With rev-vdW-DF2, we obtain for B20 CrGe (P213) (+0.75% uniaxial strain along [111]) a net spin moment of 0.36 μB per atom.
With PBEsol, we obtain for Fe4PtPdNi2 (Cmmm) (at 10 GPa) a net spin moment of 1.58 μB per atom.
With PBEsol, we obtain for CoPd<sub>2</sub> (#71) ((001)-plane biaxial strain: +1.5%) a net spin moment of 0.88 μB per atom.
With r²SCAN, we obtain for CmO<sub>2</sub> (#225) a net spin moment of 2.00 μB per atom.
Calculations on NaFeH<sub>3</sub> (#194) (up-down-up-down spin configuration) with AM05 yield a net spin moment of 0.00 μB per atom.
Calculations on SrFe<sub>2</sub>Se<sub>4</sub> (#87) ((001)-plane biaxial strain: +0.8%) with HSE06 yield a net spin moment of 0.86 μB per atom.
With r²SCAN, we obtain for Na<sub>2</sub>MoF<sub>6</sub> (#162) ((10-10)-plane biaxial strain: +0.75%) a net spin moment of 0.22 μB per atom.
With HSE06, we obtain for La<sub>2</sub>Ni<sub>3</sub>MnSi<sub>4</sub> (#115) a net spin moment of 0.39 μB per atom.